Calculated properties

[rev-vdW-DF2] a 5-atom Co cluster on bare hexagonal La2O3(0001), unreacted with the surface (remark: the same calculation in r2SCAN+rVV10 missed its lab check): energy change on going from the flat-lying to the heaped or upright form = -0.50 eV
[ωB97M-V//ωB97X-D3(BJ)] gas-phase protolysis Ru(C2H5)Cp(CO)2 + H2O2 → Ru(OOH)Cp(CO)2 + C2H6: Eckart tunneling correction factor for the highest transition state at 100 °C = 3.3, Eckart tunneling correction factor for the highest transition state at 200 °C = 2, Eckart tunneling correction factor for the highest transition state at 300 °C = 1.6, Eckart tunneling correction factor for the highest transition state at 400 °C = 1.4
[PBEsol at r²SCAN's lattice] CaF2 (Fm-3m), complex of an interstitial H atom and a substitutional Y impurity at the Ca site, charge 0, C4v symmetry: H-Y bond distance at the defect site = 2.229 Å
[PBEsol on HSE06 geometries] ZrHfO4 (Pc), complex of a substitutional N impurity at the O site and a substitutional N impurity at the O site, polar orthorhombic phase, Hf and Zr in alternate (001) planes, charge -1, spin 1/2, on the O site with 2 Hf and 1 Zr at a mean 2.11 Å and the O site with 2 Hf and 2 Zr at a mean 2.19 Å, about C1 symmetry, nucleus: Zr with 5 O at 2.06 to 2.29 Å and 2 N at 2.09 to 2.21 Å, 2.21 Å from the atom with the most spin (remark: this charge is never the stable one; the isotropic part lacks core polarization): ⁹¹Zr anisotropic hyperfine coupling constant b (A∥ = a + 2b) = -0.03 MHz
[r²SCAN] HfN (Fm-3m), Sc_Hf at the (111) CTB with a cation twin plane: Bader charge on Sc at the site closest to the fault plane = 1.63 e, nearest-neighbour distance of Sc at the site closest to the fault plane = 2.331 Å, net atomic charge of Sc from Bader analysis, far from the fault = 1.73 e, nearest-neighbor distance of Sc far from the fault = 2.259 Å, relaxation volume far from the fault = -0.8 Å³
[RPBE on rescaled r²SCAN geometries] Au (Fm-3m), unsupported (111) film with a thickness of 1.19 nm, made, 5 atomic layers, with 6.8 O atoms/nm² adsorbed in an ordered layer on the top face, 300 K, current along [10-1] (remark: not checked against measurements; partly reconstructed from the ideal cut): width-normalized ballistic conductance at ΔEF = -0.2 eV = 9.26 G₀/nm, width-normalized ballistic conductance at ΔEF = -0.1 eV = 9.10 G₀/nm, width-normalized ballistic conductance at ΔEF = +0.1 eV = 8.85 G₀/nm, width-normalized ballistic conductance at ΔEF = +0.2 eV = 8.90 G₀/nm
[HSE06//r²SCAN+rVV10] (1-102) surface of α-Al2O3 with 4.1 HF per nm² adsorbed on the clean surface, 1.22 nm² cell: VBM of the upper half of the slab vs. vacuum = -9.00 eV, lowest unoccupied eigenvalue of the upper half of the slab, aligned to the vacuum level = -2.24 eV
[HSE06] AlGa3P4 (P-43m), interstitial Cr atom, an ordered alloy: nearest-neighbour distance dNN of Cr (neighbour: P), charge +2 = 2.38 Å, nearest-neighbour distance dNN of Cr (neighbour: P), charge +1 = 2.44 Å, nearest-neighbour distance dNN of Cr (neighbour: P), charge 0 = 2.43 Å
[ωB97M-V/SMD//B3LYP-D4] reaction of the OH⁻ anion with GeH2(SiH3)–SiH3 (model compound for SiGe) that cleaves the Ge–Si linkage in water, 4 further explicit waters, etchant at 1 mol/L, direct path with no adduct (remark: this method missed its lab check; the change with temperature is unreliable; ωB97M-V's barriers for Ge and SiGe are far above those from measured etch rates): effective activation Gibbs energy at 80 °C (maximum rise above the lowest preceding minimum, reactants included) = 129.4 kJ mol⁻¹, decadic logarithm of the Eyring–Polanyi rate per bond in s⁻¹ at 80 °C with etchant at 1 mol dm⁻³ = -6.3
[LDA] Ba- and Ta-codoped o-ZrO2 (Pca2₁), Ba at 6.25% and Ta at 12.5% of the cation sublattice, stress-free, one quasi-random Zr26Ta4Ba2O64 cell, single domain, axis 1 the long one and 3 along the polarization as counted from fluorite (remark: not checked against measurements): elastic stiffness constant C11 = 349 GPa, elastic stiffness constant C22 = 342 GPa, elastic stiffness constant C33 = 328 GPa, elastic stiffness constant C23 = 123 GPa, elastic stiffness constant C13 = 115 GPa, elastic stiffness constant C12 = 148 GPa
[HSE06 on r²SCAN geometries] amorphous ternary oxide containing indium and zinc in a mole ratio of 1 to 3, O atom (bonded to 1 In and 3 Zn; 3.48 Å from the defect) at an O vacancy holding one H (charge +1; as H on metal; the missing O was bonded to 1 In and 3 Zn; nearest metals In at 1.8 Å, Zn at 2.1 Å, Zn at 2.2 Å, Zn at 2.2 Å and In at 3.3 Å) (remark: such values missed their lab check; a learned potential made the glass): ¹⁷O QCC (C_Q) = -2.58 MHz
[ωB97M-V/SMD//B3LYP-D4] third transition state in the aqueous cleavage of the Si-H bond of Si(OSiH3)(SiH3)2-H (a cluster model of silicon's native oxide) by OH⁻ with N(CH3)4⁺, 3 further explicit waters, etchant at 1 mol/L, its parts already together, associative path; at this point: H transfer: q_IAO(central Si) = 1.06 e, leaving H atom charge (IAO) = -0.46 e
[r²SCAN] amorphous Ga-Zn oxide (Ga:Zn = 1:5), Zn atom (bonded to 3 O and 1 H; to 4 O without the defect; 1.67 Å from the defect) at an O vacancy holding one H (charge +1; as H on metal; the missing O was bonded to 4 Zn; nearest metals Zn at 1.9 Å, Zn at 2.0 Å, Zn at 2.0 Å, Zn at 2.4 Å and Zn at 3.1 Å) (remark: such values missed their lab check; a learned potential made the glass): zinc-67 quadrupolar coupling C_Q = -18.0 MHz, electric-field-gradient (EFG) asymmetry η = 0.71
[r²SCAN+rVV10] cluster of 6 Sb atoms on Rh(111), unreacted with the surface (remark: this method missed its lab check; a larger cell may hold a lower, longer shape; the program warned about an electronic state; the slab's magnetism may be an artefact): energy change on going from the flat-lying to the heaped or upright form = 5.33 eV
[r²SCAN+rVV10] one Ca atom on unsupported 1H-MoS2 monolayer with three S columns removed around a single ring, at the transition state for passing through: distortion energy of the sheet = 3.46 eV
[r²SCAN] ZnTe, substitutional Ga impurity at the Zn site, charge +1: on-site IFC of Ga (isotropic) = 7.6 eV/Å²